Computed values

SiO2(101) (α-cristobalite, 4.9 single silanols/nm²), band of the O-H stretch of hydrogen-bonded OH bonded to Si (one mode per cell) at the reacting site before the step Al-O-H* + Hf(NMe2)4 → Al-O-Hf(NMe2)3* + HNMe2 (earlier: AlMe3 monomer binds at O-H and loses Me as CH4, then H2O replaces the grafted group's Me with OH, releasing CH4 (twice)), 1.6 nm² cell | DFT-PBEsol (remark: not checked against measurements) | infrared intensity (per cell, field normal to the surface): 290 km/mol
clean Si(111)-2×2 with adatoms, band of the symmetric Si-H stretch of SiH2 bonded to C and Si (one mode per cell) at the reacting site after the step SiH3CH3(g) → SiH2CH3* + H* (at an adatom and the nearest rest atom (bare Si and bare Si)), 1.5 nm² cell | r2SCAN+rVV10 (remark: not checked against measurements; the product may have lower forms) | infrared intensity (per cell, field normal to the surface): 7.1 km/mol